DFT (PBE) run on Hf₂B₂O₇ [C2/m, #12] finished: net spin moment = 0.00 μB per atom
DFT (PBE) run on DyPt₂Sb [Pnma, #62] (remark: 4f moments left out) finished: net spin moment = 0.00 μB per atom